PBE run on ZrSi7C8 in P3m1 finished: electron effective mass m* = 0.95 m_0
PBE run on CaSnSe2 in R-3m finished: electron effective mass m* = 0.20 m_0
LDA run on Li2GeS3 (lithium metathiogermanate) in Cc, sheared by +2.25% between the [001] and [010] axes finished: electron effective mass m* = 0.52 m_0
PBE run on beta-carborundum, biaxially strained by -3% in the (111) plane finished: electron effective mass m* = 0.29 m_0; vs experiment: unstrained SiC (zincblende, F-43m): electron mass 0.31 m_e
GLLB-SC run on SnGeSb4Se8 in P1 finished: electron effective mass m* = 0.21 m_0
PBE run on RbLaHfZrO6 in Cm, sheared by +1.5% between the [010] and [001] axes (remark: doubtful) finished: electron effective mass m* = 0.80 m_0
vdW-DF-C09 run on BaLaBiCl8 in C2, under uniaxial strain of +1% in the [010] direction (remark: doubtful) finished: electron effective mass m* = 1.08 m_0
r2SCAN run on Cd7SeSTe5 in Cm, lattice parameters set to Hg7SeSTe5 values finished: electron effective mass m* = 0.09 m_0